ScRh<sub>2</sub>Ga in #123 / r2SCAN meta-GGA / unscreened Drude plasma energy 2.99 eV / lowest bare plasma energy over all polarisations 2.55 eV / lowest volume plasmon energy E<sub>p</sub> 13.15 eV / onset of interband transitions 0.33 eV / solar absorptance of an opaque sample 45 % / daylight transmission at 10 nm thickness 23 %